According to ωB97M-V/SMD//B3LYP-D4, the second transition state in the aqueous cleavage of the Si-N bond of Si(NH2)3-NHSiH3 (a cluster model of silicon nitride) by acetic acid (3 further explicit waters, etchant at 1 mol/L, associative path; at this point: 2 H transfers) has a Si(central)–N(leaving) Wiberg index of 0.66, an IAO charge on the central Si atom of 1.72 e and an IAO atomic charge on the departing N atom of -1.19 e.
At the optB88-vdW on rev-vdW-DF2 geometries level, an ordered monolayer of the amine C12H27N (R-NH2 → RNH2*, R = dodecyl) on bare monoclinic ZrO2(-111) substrate (coverage 2.25 molecules nm⁻², 1 per surface cell) (remark: not checked against measurements) shows a ΔE_rxn per molecule (vs uncoated surface + gas, negative if favourable) of -2.67 eV.
At the r2SCAN+rVV10 on r2SCAN geometries level, interstitial Al in amorphous Ta3N5 (q = +3, midgap Fermi level, mean over the most stable site in each supercell) (remark: not checked against measurements; a learned potential made the glass) shows an E_sol (ref. bulk Al) of -4.08 eV and an insertion energy relative to an isolated Al atom of -7.82 eV.
At the r2SCAN on r2SCAN+rVV10 geometries level, a surface Si atom (bonded to 3 O, and to C of the adsorbate; 1.4 Å below the adsorbate-free surface's top heavy atom) beside reacted GaEt3 (split into C4H10Ga (on O) and C2H5 (on Si)) on dehydrated a-SiO2 (strained, exposed Si sites, 1.4 free OH nm⁻²) (coverage = 0.69/nm2) (remark: one small patch, and a learned potential made the glass; the surface is metastable, as it has a lower form; other products may be lower) shows a ground-state q_Bader(Si) of 3.12 e and a Bader atomic charge q(Si) in the core-hole final state, hole charge counted of 3.00 e.
According to r2SCAN+rVV10 on r2SCAN geometries, an extra K atom in amorphous sp²-bonded BN (total charge +1, sample mean over the set of cells) (remark: not checked against measurements; the glass is a bond-switching model; the guest binds to a flaw of the glass in some cells; may be too low, as a lower state was found; a saddle is unconfirmed; a lower path may be missing) has a barrier to diffuse 10 Å from its lowest-energy site of 3.46 eV.
At the r²SCAN level, interstitial chlorine in amorphous indium gallium zinc oxide (In:Ga:Zn = 1:1:2) (at a site where it relaxes in charge state -1 to a chloride ion with one Cl–Ga bond of 2.61 Å and two Cl–In bonds of 2.62 and 2.70 Å, Fermi level at the CBM, relative to ½Cl2) (remark: a learned potential made the glass; not checked against measurements; one site in one model) shows an energy required to form the defect in charge state -1 of -1.16 eV.
According to r2SCAN+rVV10, a Mo atom (bonded to 4 N) of intact adsorbed Mo(NMe2)4 on amorphous Al2O3 surface at a coverage of 7.2 OH per nm² (coverage = 0.90/nm2) (remark: one small patch, and a learned potential made the glass; the surface is metastable, as it has a lower form; at best metastable, as a reacted form is lower) has a shortest Mo–N bond of 1.91 Å, a largest bonded Mo–N distance of 2.18 Å and a height above the topmost non-hydrogen atom of the adsorbate-free surface of 1.3 Å.
At the harmonic transition-state theory on r2SCAN+rVV10//rev-vdW-DF2 level, the reaction NH3* + F* → NH2* + HF* on the Al/Ni-terminated NiAl(110) surface (remark: the same calculation in rev-vdW-DF2 missed its lab check on barriers) shows a log10 of the site-normalized forward rate constant in s⁻¹ at unit coverages, 200 °C of -1.8, a log10 of the site-normalized forward rate constant in s⁻¹ at unit coverages, 300 °C of 0.4, a log10 of the site-normalized forward rate constant in s⁻¹ at unit coverages, 400 °C of 2.0 and a log10(k_rev/s⁻¹) at 300 °C, per site at unit coverages of 10.9.
According to r²SCAN, a Ga atom (neighbours O at 1.86, 1.87, 1.87 and 1.88 Å; nearest metal Ga at 2.84 Å; 4.26 Å from the defect) at an O vacancy (charge +1; the missing O was bonded to 2 Ga and 2 Zn; nearest metals Zn at 1.9 Å, Ga at 2.0 Å, Ga at 2.5 Å, Zn at 2.6 Å and Zn at 3.1 Å) in amorphous Ga-Zn oxide (Ga:Zn = 1:1) (remark: not checked against measurements; a learned potential made the glass; this method's Ga and In couplings were 30 to 70% too small in two measured radicals; the isotropic part lacks core polarization; this form is never the stable one in HSE06) has a ⁶⁹Ga Fermi-contact hyperfine constant of 81.5 MHz, a ⁶⁹Ga principal hyperfine coupling (smallest in magnitude) of 77.8 MHz, an intermediate-magnitude ⁶⁹Ga A-tensor principal component of 78.3 MHz and a largest-magnitude principal value of the ⁶⁹Ga hyperfine tensor of 88.5 MHz.
According to r²SCAN, the Mo atom at the [1-210]-axis symmetric tilt grain boundary on the (10-11) plane of hcp Ru (0.66 nm² per solute atom) (remark: only its sign was checked against measurements) has a solute-induced change in the work of separation per solute atom in the Rice-Wang model, lowest-energy site on either fracture surface (negative = embrittling) of -0.06 eV and a ΔW_sep per unit area with the solute on its preferred fracture surface, at the most stable site of -0.01 J/m^2.
At the scalar-relativistic r2SCAN level, a pair of neutral Rh and Pb atoms in vacuum (most stable electronic state found) shows an energy of the highest occupied orbital at an internuclear distance of 0.9 Å of -4.90 eV, an energy of the highest occupied orbital at an internuclear distance of 1 Å of -5.94 eV, an energy of the highest occupied orbital at an internuclear distance of 1.1 Å of -5.89 eV, an energy of the highest occupied orbital at an internuclear distance of 1.2 Å of -5.31 eV, an energy of the highest occupied orbital at an internuclear distance of 1.3 Å of -4.69 eV and an energy of the highest occupied orbital at an internuclear distance of 1.4 Å of -3.58 eV.
At the rev-vdW-DF2 level, Ir(CH3C(CH2)CH3)F5(ad) → IrF5(ad) + CH3C(CH2)CH3(ad) on IrAl(110) (Al/Ir termination) (remark: this method missed its lab check; the path may rise further; only an estimate, as no saddle converged) shows a barrier height from the adsorbed reactant to the transition state of 0.23 eV.
According to r²SCAN, molecular O2 at an interstitial site in a-InGaZnO4 with a reduced density of 5.24 g/cm³ (sites beside voids, averaged) (remark: a learned potential made the glass; not checked against measurements, and a related check on crystals missed) has a (-2/0) CTL below the CBM of 0.19 eV, a (-1/0) CTL below the CBM of 0.15 eV and a (-2/-1) CTL below the CBM of 0.22 eV.
According to HSE, polar orthorhombic HfO2 (space group 29) with a cation-site Zr fraction of 50% (cell and ions relaxed to zero stress, single Hf16Zr16O64 SQS cell) (remark: not checked against measurements) has a Hill-averaged bulk modulus of 216 GPa and a polycrystalline shear modulus in the Hill approximation of 115 GPa.
According to r²SCAN, an SnS-type monolayer of SnTe (at +2% strain along the armchair axis with the other axis held, in a form with no polar shift, on the polar form's lattice) (remark: not checked against measurements) has an energy difference ΔE relative to the polar phase of 75.40 meV per 4-atom cell.
At the ωB97M-V without VV10//ωB97X-D3(BJ) level, gaseous GaH2(OH) (name: dihydrido(hydroxo)gallium) shows an electric dipole moment of 1.52 D.
At the r²SCAN level, an O atom (bonded to 2 In and 2 Zn; 3.37 Å from the defect) at interstitial H (charge -1; as H on metal; nearest metals Zn at 1.7 Å, In at 1.8 Å, In at 3.1 Å, Zn at 3.1 Å and In at 3.3 Å) in amorphous InZnO_x (In/Zn = 1/1) (remark: such values missed their lab check; a learned potential made the glass; usually not the lowest form at this charge; includes a lasting rearrangement of the glass; the sign means little, as η is near 1) shows a nuclear quadrupole coupling constant C_Q of ¹⁷O of 3.24 MHz and an asymmetry parameter of the nuclear quadrupole interaction of 0.90.
According to r²SCAN, interstitial H at the intrinsic stacking fault on (111) in Rh [Fm-3m] (remark: not checked against measurements) has an E_seg at the most favorable fault site, negative for attraction to the fault of 0.002 eV.
At the PBE0-D3(BJ)//ωB97X-D3(BJ) level, the electron-induced dipolar dissociation of gaseous ZnClI into I⁻ and ZnCl⁺ (remark: not checked against measurements) shows a thermodynamic threshold energy at 0 K of 9.24 eV.
According to r2SCAN+rVV10, O2 on clean Cu2O(111) (adsorbed without dissociation, 0.81/nm²) has an adsorption-induced deformation energy of the surface of 0.20 eV, a molecular deformation energy on adsorption of 0.51 eV, an E_int between the deformed adsorbate and surface of -1.60 eV, an E_ads,nl (nonlocal dispersion part of the adsorption energy) of -0.18 eV, a ΔZPE_ads of 0.04 eV and a highest harmonic wavenumber of the adsorbate of 983 1/cm.
According to PBE0-D3(BJ) on r2SCAN+rVV10 geometries, the reaction Si-O + HBr → Si-Br + H-O of one molecule with one Si-O bond in PSG with a cation fraction P/(P + Si) of 1/9 (model Si32P4O74) (attack on Si bonded to 4 O, cleaving one typical 1.61 Å bond to O that bridges 2 Si at 158°) (remark: barely checked against measurements; the glass is a bond-switching model; probably about 0.2 eV too low, to judge by coupled cluster on molecules) has a relative TS energy ΔETS (w.r.t. the gas-phase reactant and guest-free glass) of 1.93 eV and a ΔE‡ relative to the molecule's lowest minimum beside the bond of 2.12 eV.
At the r²SCAN level, interstitial H in BN [F-43m] (charge +1, Cs symmetry, local vibrational mode: the 2nd highest of 2, a bend or wag of H across its bond to N) shows a mode frequency (harmonic) of 1521 1/cm.
According to HSE06 on r2SCAN geometries, an In atom (neighbours O at 2.07, 2.12, 2.17, 2.19 and 2.20 Å; nearest metal In at 3.19 Å; 3.43 Å from the defect) at an O vacancy (charge +1; the missing O was bonded to 4 In; nearest metals In at 2.0 Å, In at 2.2 Å, In at 2.3 Å, In at 2.7 Å and In at 3.4 Å) in am-In2O3 (remark: not checked against measurements; a learned potential made the glass; it may ionize in a larger cell; this method's Ga and In couplings were 30 to 70% too small in two measured radicals; the isotropic part lacks core polarization; this form is never the stable one in HSE06) has an isotropic hyperfine parameter a for In-115 of 128 MHz, an A_min(¹¹⁵In) (hyperfine principal value of smallest magnitude) of 127 MHz, a ¹¹⁵In HFCC (intermediate-magnitude principal component) of 128 MHz and a principal value of A(¹¹⁵In) with the largest magnitude of 130 MHz.
According to scalar-relativistic r2SCAN, a pair of neutral Ne and Nb atoms in vacuum (lowest-lying state found, unrestricted orbitals) has a number of unpaired electrons (nα − nβ) at r = 1.8 Å of 5, a number of unpaired electrons (nα − nβ) at r = 2 Å of 5, a number of unpaired electrons (nα − nβ) at r = 2.2 Å of 5, a number of unpaired electrons (nα − nβ) at r = 2.4 Å of 5 and a number of unpaired electrons (nα − nβ) at r = 2.6 Å of 5.